First-principles data

crystal	symmetry	case	method	remark	result	measured
GeC	Cm	-	GFN1-xTB (tight binding)	-	density of states within about 0.2 eV of the Fermi level 0.243 states/eV per atom	-
rhombohedral Au$_{3}$LiO$_{2}$	R-3m, no. 166	-	GGA-PBEsol	-	bulk modulus 94 GPa	-
rhombohedral NiO	R-3m, no. 166	+3% uniaxial strain along [11-20]	GGA-PBEsol	-	largest spin moment on one atom 1.269 μB; energy relative to the unstrained cell 4.228 meV/atom; uniaxial stress, positive in tension 5.286 GPa	unstrained NiO (rhombohedral, R-3m): ordered moment 2 μB (for Ni, neutron diffraction)
β-tin Si	-	-	GGA-PBEsol	-	bulk modulus 116 GPa	Si (Fd-3m): bulk modulus 97.9 GPa (diamond anvil XRD)
rhombohedral Sn$_{3}$CdS$_{4}$	R-3m, no. 166	-1.5% uniaxial strain along [0001]	GGA-PBE	-	lattice constant a 4.108 Å; lattice constant c 39.16 Å; density 5.193 g/cm³; mean distance to the nearest neighbour 2.864 Å; shortest distance from Cd to its first shell of neighbours 2.794 Å; longest distance from Cd to its first shell of neighbours 2.794 Å	-
MnCo2	P-3m1	-	PET-OMat-S (machine-learned potential)	without LO-TO splitting	top optical phonon 313 cm-1	-
monoclinic Al$_{2}$Mg$_{2}$InScO$_{8}$	Pm, no. 6	at 3 GPa	PET-OMat-S (machine-learned potential)	-	volume 11.1 Å³/atom	-
tetragonal Ni$_{4}$CoSi$_{10}$	I4/m, no. 87	+2% biaxial strain in the (001) plane, other dimensions held	LAK	-	density of states within about 0.4 eV of the Fermi level 0.202 states/eV per atom	-